Simulation summary

Within r²SCAN, Al substituting for Mn in RaMn2O3 (C2/m) (1 in 12) is found to have a lattice constant a of 5.680 Å, a lattice constant b of 10.87 Å, a lattice constant c of 3.709 Å, a mean distance from the doped site to its 5 nearest neighbours of 1.905 Å and a change in volume per atom of -0.257 %.
Within PBEsol, inverse Heusler Mn₂FeGa (F-43m) (remark: doubtful) is found to have a lattice constant a of 5.670 Å, a density of 8.578 g/cm³, a mean distance to the nearest neighbour of 2.455 Å and a shortest distance between two atoms of 2.455 Å.
Boron on the nitrogen site (BN) in Ti₃Zn₃N (Fd-3m) (1 in 4) was studied in r²SCAN, where its lattice constant a equals 11.46 Å, its mean distance from the doped site to its 6 nearest neighbours equals 2.191 Å and its change in volume per atom equals 1.589 %.
Mg₂HgZn₂Se₅ (Cm) was studied in r²SCAN, where its lattice constant a equals 7.181 Å, its lattice constant b equals 4.146 Å and its lattice constant c equals 17.25 Å.
Within r²SCAN, MoPt2-type WPt₂ is found to have a lattice constant a of 2.771 Å, a lattice constant b of 3.957 Å and a lattice constant c of 8.298 Å.
A (11-20) thin film of K₂CuCoH₆ (about 11 Å thick (on the ordered crystal's own axes)) was studied in PBEsol, where its lattice constant a equals 4.645 Å, its lattice constant b equals 9.614 Å and its height between the outermost atoms equals 10.11 Å.
Within r²SCAN, ScCu₉In₂ (C2/m) is found to have a lattice constant a of 8.534 Å, a lattice constant b of 4.926 Å and a lattice constant c of 8.524 Å.
ThPo2Br2 (C2/m) was studied in PBEsol, where its lattice constant a equals 7.224 Å, its lattice constant b equals 14.36 Å, its lattice constant c equals 7.485 Å, its density equals 7.710 g/cm³, its mean distance to the nearest neighbour equals 2.951 Å and its β of the conventional cell equals 116.0 °.